DFT results

Cd2ZnSe2Te (space group I-4m2) was studied in DFT (PBEsol), where its frequency of the lowest Γ-point optical mode (negative values denote imaginary frequencies) equals 36.59 1/cm.
WAl3 (space group I4/mmm) was studied in DFT (PBEsol), where its frequency of the lowest Γ-point optical mode (negative values denote imaginary frequencies) equals 187.3 1/cm.
Within PET-OMat-S (machine-learned potential), PbGeSi4N8 (space group I-4) is found to have a frequency of the lowest Γ-point optical mode (negative values denote imaginary frequencies) of 120.8 1/cm.
HgZnSTe (space group R3m) was studied in Stillinger-Weber (force field), where its frequency of the lowest Γ-point optical mode (negative values denote imaginary frequencies) equals 60.01 1/cm.
Within SevenNet-l3i5+D3(BJ) (machine-learned potential), C14H18Ag2Cl4N2 (space group C2/m) (remark: doubtful: it relaxed to a cell whose proportions differ from the given one's by over 8%) is found to have a frequency of the lowest Γ-point optical mode (negative values denote imaginary frequencies) of -246.5 1/cm.
MgZrPt4Ga2 (space group Amm2) was studied in MACE-MPA-0 (machine-learned potential), where its frequency of the lowest Γ-point optical mode (negative values denote imaginary frequencies) equals 55.72 1/cm.
Sb2S2Te (space group I4/mmm) was studied in DFT (PBEsol), where its frequency of the lowest Γ-point optical mode (negative values denote imaginary frequencies) equals -63.30 1/cm, its optical reflectance for 589 nm light equals 65.88 %, its real part of the complex refractive index at 589 nm equals 4.909, its extinction coefficient at 589 nm equals 4.758, its real part of the complex refractive index at 193 nm equals 1.225 and its extinction coefficient at 193 nm equals 1.761.
Cs2PbHgCl6 (space group Fm-3m) was studied in PET-MAD-S 1.6+D3(BJ) (machine-learned potential), where its frequency of the lowest Γ-point optical mode (negative values denote imaginary frequencies) equals -50.22 1/cm.
Within MACE-MPA-0 (machine-learned potential), La2Co2Ge (space group R-3m) is found to have a frequency of the lowest Γ-point optical mode (negative values denote imaginary frequencies) of 61.46 1/cm.
Nb5MoMn4 (space group P4/mmm) was studied in PET-OMat-S (machine-learned potential), where its frequency of the lowest Γ-point optical mode (negative values denote imaginary frequencies) equals 55.04 1/cm.
Pt3PdGe4 (space group Pm) was studied in PET-OMat-S (machine-learned potential), where its frequency of the lowest Γ-point optical mode (negative values denote imaginary frequencies) equals 44.09 1/cm.
LaIrNbO6 (space group P-31c) was studied in SevenNet-l3i5 (machine-learned potential), where its frequency of the lowest Γ-point optical mode (negative values denote imaginary frequencies) equals -32.17 1/cm.